crystal	symmetry	case	theory	result
MgZn2BeTe4	I-4, #82	light: 450, lifetime: 1, gap: HSE06, bands: semilocal	a photovoltaic cell's simulation (drift-diffusion, with HSE06's gap and AMSET on r2SCAN's bands)	optical-to-electrical conversion efficiency under 450 nm laser irradiation 62.8 %; Voc under 450 nm laser irradiation 2.05 V; Isc per watt of incident laser power at 450 nm 354 mA/W; PV cell fill factor under monochromatic laser light at 450 nm 87 %
K2Pb2O3	I2_13, #199	light: 450, lifetime: 1, gap: HSE06, bands: semilocal	a photovoltaic cell's simulation (drift-diffusion, with HSE06's gap and AMSET on r2SCAN's bands)	optical-to-electrical conversion efficiency under 450 nm laser irradiation 39.6 %; Voc under 450 nm laser irradiation 1.30 V; Isc per watt of incident laser power at 450 nm 353 mA/W; PV cell fill factor under monochromatic laser light at 450 nm 86 %
Mg2SnGeP4	Pc, #7	light: 450, lifetime: 1, gap: HSE06, bands: semilocal	a photovoltaic cell's simulation (drift-diffusion, with HSE06's gap and AMSET on r2SCAN's bands)	optical-to-electrical conversion efficiency under 450 nm laser irradiation 50.9 %; Voc under 450 nm laser irradiation 1.63 V; Isc per watt of incident laser power at 450 nm 357 mA/W; PV cell fill factor under monochromatic laser light at 450 nm 88 %
Cd2SnGeP4	I-4, #82	-	a photovoltaic cell's simulation (drift-diffusion, with HSE06's gap and AMSET on r2SCAN's bands)	optical-to-electrical conversion efficiency under 450 nm laser irradiation 34.0 %; PV cell fill factor under monochromatic laser light at 450 nm 84 %; Isc per watt of incident laser power at 450 nm 363 mA/W; Voc under 450 nm laser irradiation 1.11 V
Ca2AsI	Fd-3m	light: 450, lifetime: 1, gap: HSE06, bands: semilocal	a photovoltaic cell's simulation (drift-diffusion, with HSE06's gap and AMSET on r2SCAN's bands)	optical-to-electrical conversion efficiency under 450 nm laser irradiation 49.0 %; Voc under 450 nm laser irradiation 1.64 V; Isc per watt of incident laser power at 450 nm 346 mA/W; PV cell fill factor under monochromatic laser light at 450 nm 87 %
magnesium germanium phosphide (MgGeP2)	Pna2_1, #33	light: 450, lifetime: 1, gap: HSE06, bands: semilocal	a photovoltaic cell's simulation (drift-diffusion, with HSE06's gap and AMSET on r2SCAN's bands)	optical-to-electrical conversion efficiency under 450 nm laser irradiation 46.8 %; Voc under 450 nm laser irradiation 1.55 V; Isc per watt of incident laser power at 450 nm 356 mA/W; PV cell fill factor under monochromatic laser light at 450 nm 85 %
CuMg2AlTe4	I-4	light: 450, lifetime: 1, gap: HSE06, bands: semilocal	a photovoltaic cell's simulation (drift-diffusion, with HSE06's gap and AMSET on r2SCAN's bands)	optical-to-electrical conversion efficiency under 450 nm laser irradiation 58.6 %; Voc under 450 nm laser irradiation 1.89 V; Isc per watt of incident laser power at 450 nm 359 mA/W; PV cell fill factor under monochromatic laser light at 450 nm 86 %
TeS7	P2_1, #4	light: 450, lifetime: 1, gap: HSE06, bands: semilocal	a photovoltaic cell's simulation (drift-diffusion, with HSE06's gap and AMSET on r2SCAN's bands)	optical-to-electrical conversion efficiency under 450 nm laser irradiation 57.7 %; Voc under 450 nm laser irradiation 1.97 V; Isc per watt of incident laser power at 450 nm 351 mA/W; PV cell fill factor under monochromatic laser light at 450 nm 84 %
LiAgAl2Te4	Pc	-	a photovoltaic cell's simulation (drift-diffusion, with HSE06's gap and AMSET on r2SCAN's bands)	optical-to-electrical conversion efficiency under 450 nm laser irradiation 53.8 %; PV cell fill factor under monochromatic laser light at 450 nm 83 %; Isc per watt of incident laser power at 450 nm 317 mA/W; Voc under 450 nm laser irradiation 2.04 V